DFT results

ScN [F-43m, No. 216], on the lattice of InN by DFT-PBEsol → Poisson's ratio (Voigt–Reuss–Hill average) 0.287, longitudinal wave velocity of the polycrystalline aggregate 7.186 km s⁻¹, aggregate shear-wave velocity VS 3.927 km s⁻¹, elastic-constant Debye temperature TD 519.6 K [observed: unstrained ScN (Fm-3m): Debye temperature 721 K]
SnPbGe₂ [Pmm2, No. 25], -2.4% biaxial strain in the (100) plane by DFT (r2SCAN) (remark: doubtful) → E(ε) − E(0) 9.510 meV per atom
Al₂AsSb [P-4m2, No. 115], -2% uniaxial strain along [110] by PET-MAD-S 1.6 (machine-learned potential) → lowest zone-center optical phonon frequency (negative if imaginary) 81.27 cm-1
NiAs-type AlAs by PET-OMat-S (machine-learned potential) → lowest zone-center optical phonon frequency (negative if imaginary) 140.1 cm-1
LuAg [Pm-3m] by DFT-PBE (remark: without LO-TO splitting) → maximum zone-center phonon frequency (no LO-TO splitting) 103 cm-1
ZrPtS4, sheet, +1.6% uniaxial strain along a shortest lattice vector, other dimensions held by revPBE → ionisation energy 5.99 eV
RuMnSe₄ [Cmmm, No. 65] by DFT (r2SCAN) → net magnetization 0.49 μB/atom
Mg₂CdFeO₄ [P4/mmm, No. 123] by hybrid DFT (HSE06) → largest atomic spin magnetic moment 3.439 μ_B
CoPd2NiGe4 [Pm], +0.75% uniaxial strain along [001] by DFT (LDA) → lattice parameter a 5.498 angstrom, unit-cell edge length b 3.382 angstrom, c lattice constant 6.043 angstrom, crystallographic density Dx 9.177 g/cm^3, mean nearest-neighbour (NN) spacing 2.373 angstrom, d_min(Ni–first shell) 2.396 angstrom
Li₅TaO₅ [C2/m, No. 12], +0.8% uniaxial strain along [100] by hybrid DFT (HSE06) → computed minimum vertical band gap 5.364 eV
MnFeCo₂Ni₄ [Pmm2, No. 25], +0.75% biaxial strain in the (001) plane by DFT-PBEsol → volume per atom 10.7 Å³/atom
GeBi2S2Te2 [I-4m2], at 2 GPa by MACE-MPA-0 (machine-learned potential) → volume per atom 29.0 Å³/atom
SrPbZr₂O₆ [Pmm2, No. 25], -1.6% biaxial strain in the (010) plane by DFT-PBEsol (remark: doubtful) → directional harmonic mean hole mass ⟨1/mh*⟩⁻¹ 1.774 m_e
CdHgSSe [R3m] by DFT (LDA) → lattice parameter a 4.196 angstrom, c lattice constant 20.52 angstrom, crystallographic density Dx 6.753 g/cm^3, mean nearest-neighbour (NN) spacing 2.535 angstrom
ZnSn₇O₈ [I4mm, No. 107] by MACE-MPA-0+D3(BJ) (machine-learned potential) → C44 15.67 GPa, Poisson's ratio (Voigt–Reuss–Hill average) 0.345
NiCo₂Se₄ [Fd-3m, No. 227] by DFT-PBEsol → volume per atom 16.4 Å³/atom